Task: estimate the r2SCAN-D4//ωB97X-D3(BJ) result for YCl3(OH2) → YCl3 + H2O (gas phase) (remark: not checked against measurements).
Answer: bond dissociation energy at 0 K 1.17 eV